Formula, Space group, System, Functional, Remark, Result
tetragonal Mn3Fe4(100), "I4mm, tetragonal", slab thickness = 3.7 Å, r2SCAN, -, calculated band gap Eg 0.00 eV
Na2PtS2, Cmc21, "(100) surface, 3.6 Å film", r2SCAN, -, nearest-neighbor distance averaged over all atoms 2.459 Å; film thickness t from the outermost nuclear positions 2.367 Å; minimum distance between any two atoms 2.209 Å
hexagonal HfCuZn(10-10), "P-62m, hexagonal", slab thickness = 11.7 Å, r2SCAN, -, nearest-neighbor distance averaged over all atoms 2.560 Å; film thickness t from the outermost nuclear positions 10.31 Å; minimum distance between any two atoms 2.466 Å
monoclinic ZrMnIn3, "P2/m, monoclinic", -, PBEsol, not the ground state, net spin moment 0.68 Bohr magnetons per atom
monoclinic SnZnSeTe, "Cm, monoclinic", -, HSE06, -, calculated maximum gap around the Fermi energy 0.764 eV; calculated HOMO-LUMO energy gap ΔEHL 0.764 eV
hexagonal Mg4IrPdIn2(11-20), "P-6m2, hexagonal", slab thickness = 6.9 Å, r2SCAN, doubtful, "near-Fermi-level density of states (DOS, window half-width ≈ 0.2 eV) 0.578 states/eV per atom"
trigonal Hf3S4Te2, "P-3m1, trigonal", "neutral sulfur monovacancy (VS) (site 2 of 2), supercell of 36 atoms", LDA, -, "near-Fermi-level density of states (DOS, window half-width ≈ 0.4 eV) 0.353 states/eV per atom"
pyrite-type lithium superoxide(001), -, slab thickness = 4.8 Å, PBEsol, -, E_vac − EF 5.38 eV